First-principles data

| Formula | Space group | Case | Functional | Remark | Result |
|---|---|---|---|---|---|
| ZrTiPd2 | P4/mmm | (110) surface, 10.8 Å film | DFT-HSE06 | doubtful: it includes the strain energy of another functional's geometry | surface formation energy 1.59 J/m2 |
| BeZnS₂ (010) | Pmc2₁ | 12.5 Å thin film | r2SCAN+D3(BJ) | doubtful: it includes the strain energy of another functional's geometry | surface formation energy 0.76 J/m2 |
| ZrCo3B2 | P6/mmm | Ga substituting for B, 1 in 12 | r2SCAN+SOC | - | density of states within about 0.4 eV of the Fermi energy 0.477 states/eV per atom |
| HfZrInAl | P4mm | Sn_In, on 1 of 8 sublattice sites | BEEF-vdW | - | density of states within about 0.4 eV of the Fermi energy 0.667 states/eV per atom |
| Y₃CuSnSeS₆ | P1 | dopants close together | DFT-HSE06 | - | calculated largest energy gap near the Fermi level 2.533 eV; calculated HOMO-LUMO energy gap ΔEHL 2.533 eV; pairwise interaction energy ΔE_int (positive = repulsive) -0.147 eV |
| NbSi₇C₈ | P4̄m2 | - | GFN1-xTB (tight binding) | - | density of states within about 0.4 eV of the Fermi energy 0.341 states/eV per atom |
| HfCoAl₂ (001) | Cmcm | 13.2 Å thin film | DFT-HSE06 | - | work function Φ 3.97 eV |
| Na₄CoO₄ | P1̄ | neutral V_Na (site 3 of 4), supercell of 36 atoms | N12 | not the ground state; doubtful: the moment doesn't fit the electron count, so bands are partly filled on this k-mesh | total spin moment per cell 9.925 μ_B; highest spin moment of any atom 2.825 μ_B |